{"formula": "SrPbAsI", "sg": "Pmm2", "xc": "PBE+D3+SOC", "remark": "doubtful: it includes the strain energy of another functional's geometry", "E_f [eV atom⁻¹]": -0.82}